1. bare zinc-blende ZnS(110), surface Zn atom (bonded to 3 S, and to O of the adsorbate; 0.3 Å below the adsorbate-free surface's top heavy atom) beside intact adsorbed MeOH, coverage 0.82 × 10¹⁴ cm⁻²: r²SCAN on r²SCAN+rVV10 geometries Bader atomic charge q(Zn) in the electronic ground state 1.01 e, Bader charge on Zn in the core-hole state, including the charge of the hole 1.52 e
2. cubic cobalt disilicide in Fm-3m, Zn_i diffusion: r2SCAN Q_Bader(Zn), lowest-energy state -0.34 e, μ(Zn) in the lowest-energy state 0 μB, relaxation volume in the lowest-energy state 10.4 Å³, d_min(Zn-Si) in the lowest-energy configuration 2.43 Å, d_min(Zn-Co) in the lowest-energy configuration 2.49 Å
3. VN in P-6m2, Zn on V's site: r2SCAN (remark: a structure wasn't relaxed in its final electronic state) net Bader charge of zinc 1.03 e, μ(Zn) 0.03 μB, relaxation volume 2.9 Å³, minimum Zn-N distance 2.14 Å, minimum Zn-V distance 2.61 Å
4. clean wurtzite ZnO(10-10), surface Zn atom (bonded to 3 O, and to F of the adsorbate; 1.0 Å below the adsorbate-free surface's top heavy atom; Zn-O 1.86 to 1.96 Å, Zn-adsorbate F 2.01 Å; one of 3 alike) beside the adsorbed product of the step WF5* → WF4* + F* (earlier: WF6 dissociates at its bond to F), coverage 0.75 × 10¹⁴ cm⁻²: r²SCAN on r²SCAN+rVV10 geometries (remark: the product may have lower forms) Bader atomic charge q(Zn) in the electronic ground state 1.29 e, Bader charge on Zn in the core-hole state, including the charge of the hole 1.89 e, difference between the highest and lowest initial-state Zn 2p3/2 shifts of like atoms 0.30 eV
5. β-Ga2O3 in C2/m, Si on Ga's site next to Zn on Ga's site, charge 0, on the Ga site with 4 O at 1.84 to 1.87 Å, atom: Zn with 4 O at 1.90 to 1.99 Å, part of the defect: r2SCAN ground-state q_Bader(Zn) 1.32 e
6. trigonal Al3Ni2 in P-3m1, Zn diffusion by exchange with a vacancy, substitutional on the Ni site, paired with V_Ni: r2SCAN Bader atomic charge of zinc in the transition-state configuration -1.58 e, local magnetic moment on Zn in the transition state 0 μB, relaxation volume at the saddle point 10.1 Å³, nearest zinc-aluminum distance at the transition state 2.46 Å, nearest zinc-nickel distance at the transition state 2.65 Å
7. hexagonal tantalum nitride in P-6m2, substitutional Zn impurity at the Ta site (Zn_Ta): r2SCAN net Bader charge of zinc 0.86 e, μ(Zn) 0.04 μB, relaxation volume -0.5 Å³, minimum Zn-N distance 2.31 Å, minimum Zn-Ta distance 2.85 Å
8. Rh in Fm-3m, cleavage through a sheet of Zn on Rh sites in the (111) plane, 4.0 Zn per nm² or 1 per 4 primitive cells of the plane, neutral cell, cut between atomic planes 2.19 Å apart, with Zn in the crystal before cleaving: r2SCAN (remark: r2SCAN probably overstates the clean faces' magnetism) net Bader charge of zinc 0.57 e, minimum Zn-Rh distance 2.689 Å, out-of-plane expansion at the sheet 0.02 Å
9. cuprite (cuprous oxide), O monovacancy next to a substitutional Zn impurity at the Cu site (V_O–Zn_Cu), charge +1, atom: Zn with 1 O at 1.93 Å and 3 Cu at 2.46 to 2.48 Å, part of the defect: r2SCAN ground-state q_Bader(Zn) 0.59 e
10. zinc-blende ZnSe in F-43m, Li on Zn's site, charge -1, atom: Zn with 4 Se at 2.41 to 2.47 Å, 4.0 Å from the defect: r2SCAN ground-state q_Bader(Zn) 0.80 e, Zn Bader charge variation ΔQ with respect to the perfect lattice 0.00 e
11. zinc interstitial in amorphous Ru50Ti50, initially placed in the largest voids and relaxed, averaged over sites: r2SCAN (remark: a learned potential made the glass) Q_B(Zn), relaxed site -0.32 e, atoms-in-molecules (AIM) volume of Zn at its stable site 14.0 Å³, local magnetic moment of Zn in the relaxed position 0 μB, distance from Zn to its nearest neighbor at rest 2.51 Å
12. zinc-blende GaP in F-43m, O on P's site next to Zn on Ga's site, charge 0, atom: Zn with 3 P at 2.29 Å, part of the defect: r2SCAN ground-state q_Bader(Zn) 0.63 e